First-principles data

Within HSE, Ag1 Al1 Co1 Ti1(110) surface (#99) (8.0 Å film) is found to have a density of states within about 0.2 eV of the Fermi level of 0.333 states/eV per atom.
Na4 Se4 Sn1(001) surface (#114) (3.6 Å film) was studied in GGA-PBEsol, where its ionization potential equals 5.5 eV.